Calculated properties

Sc6ZnAl5 (Cmmm), (010) surface, 14.2 Å film / r2SCAN+D3(BJ) / surface energy: 1.6 J/m^2